At the LDA on r2SCAN+rVV10 geometries level, a wurtzite Al0.67Sc0.33N(0001) capacitor with short-circuited Mo(110) electrodes (8 cation planes thick, ordered alloy with zigzag chains of the rarer cation, bcc Mo strained to fit the film, single domain, with 1/3 F added for each outermost cation at its top interface, polarized away from the top interface) (remark: not checked against measurements; an interface reacted; includes any change in the interface's reconstruction) shows an energy change from the stoichiometric interface (relative to F2 at 0 K, uncorrected) of -3.83 eV per F added.